Computed values

formula  space group  functional  lowest zone-center optical phonon frequency (negative if imaginary) [1/cm]
orthorhombic Sn3Rh5  Cmmm  PET-OMat-S (machine-learned potential)  54.53